{"formula": "SbBr3", "sg": "P-31m", "xc": "rVV10", "shear modulus (Hill average) [GPa]": 6.79, "Young's modulus (Hill average) [GPa]": 17.61, "elastic constant C11 [GPa]": 29.28, "elastic constant C12 [GPa]": 11.87, "elastic constant C13 [GPa]": 7.08}